Calculated properties

Q: What does a mean-field microkinetic model on optB88-vdW//rev-vdW-DF2 (worse than guessing on published processes) give for thermally activated ALD of Ir on the (100) face of iridium by dosing (EtCp)Ir(1,3-CHD) and then O$_2$ (doses: 10 Pa for 2 s then 100 Pa for 10 s, with 5 s purges, chd: 1,3-cyclohexadiene) (remark: this model missed its lab check; the model has no sink for the precursor's carbon, so any that stays limits growth; self-limited growth)?
A: The net GPC (Ir, 200 °C) is 2.7 atoms/nm² and the net GPC (Ir, 300 °C) is 2.7 atoms/nm².